r²SCAN run on magnesium nitride (space group R-3, no. 148) finished: density = 2.47 g/cm³, energy above competing phases = 201 meV/atom, cohesive energy = 3.66 eV/atom [observed: Mg3N2 (Ia-3): density = 2.72 g/cm³ (X-ray density), cohesive energy = 442.96 kcal/mol, or 3.8417 eV per atom (enthalpy of atomisation at 298.15 K)]
r2SCAN+U run on vanadia (space group Imm2, no. 44) finished: bulk modulus = 57 GPa [observed: V2O5 (Pmmn): bulk modulus = 50 GPa]
HSEsol run on CsTiO(OH)3 (space group R-3m) finished: volume = 14.7 Å³/atom
r²SCAN run on Al4As2O11 (space group P-1, no. 2) finished: formation energy = -2.47 eV/atom
r²SCAN run on C2Mo3Ni11 (space group Cmmm, no. 65), (010) surface plane, spin polarization neglected finished: surface energy = 1.01 J/m2
r2SCAN+rVV10 run on Al2STe2 (space group Imm2, no. 44) finished: magnetic moment = 0.00 μB/atom
r²SCAN run on austenitic GaMnNi2 finished: magnetic moment = 1.19 μB/atom [observed: saturation moment per atom = 1.04 μB (L21, spontaneous magnetisation at 4.2 or 5 K)]
r²SCAN run on AlGe2Mg2P5 (space group I-4, no. 82) finished: theoretical band gap = 1.69 eV
r²SCAN run on ZrGaGe2 (space group Cmcm), (010) surface finished: work function = 4.81 eV
revTPSS run on N4Sc4Zr (space group C2/m, no. 12) finished: density = 4.66 g/cm³, states at Fermi level = 0.25 per eV per atom
r²SCAN run on HfN5O4PZn7 (space group Cc, no. 9) finished: bulk modulus = 144 GPa
r²SCAN run on Ho2NiSn6 (space group Cmmm), elements: metals (remark: another defect is cheaper) finished: energy of the cheapest swap of two unlike atoms = 2.14 eV
r2SCAN, against HSE06's band edges run on Li3Cu3Zn2Al6SeS13 (space group P2), P on S's site finished: defect's deepest level, from the nearer band edge = 0.51 eV, dopant acceptor level above the valence-band top = 0.51 eV
r²SCAN run on DyLa3Ni4 (space group P3m1, no. 156) finished: bulk modulus = 41 GPa
r2SCAN+rVV10 run on NiPd2Te3Se3 (space group P31m) finished: magnetic moment = 0.00 μB/atom
r²SCAN run on Ac4BaNiS4 (space group Cmcm, no. 63) finished: density = 7.05 g/cm³, energy above competing phases = 44 meV/atom, cohesive energy = 5.13 eV/atom, states at Fermi level = 0.55 per eV per atom
r2SCAN+rVV10 run on Cs2Hf2Te5 (space group C2/m, no. 12) finished: density = 6.25 g/cm³, energy above competing phases = 20 meV/atom, cohesive energy = 4.17 eV/atom
r²SCAN run on Bi2Cd3F10O (space group R-3m, no. 166) finished: electronic permittivity by r2SCAN = 3.16
r2SCAN+U run on NiO10P2V2 (space group P21/c, no. 14) finished: volume = 11.3 Å³/atom
r²SCAN run on LaPd6Ag (space group P4/mmm) finished: bulk modulus = 133 GPa
r2SCAN+rVV10 run on Br12Hf2SiZr4 (space group P-1, no. 2) finished: shear modulus = 22 GPa, Young's modulus = 54 GPa
r2SCAN+rVV10 run on GeSSe (space group P21/c, no. 14), (100) surface plane finished: ionization potential = 6.27 eV
r²SCAN run on TiNi15Cu14H16 (space group P4), (001) surface finished: adsorption energy of whole H2 in r2SCAN = -0.24 eV
r²SCAN run on CPtTa2 (space group P63/mmc, no. 194) finished: formation energy = -0.67 eV/atom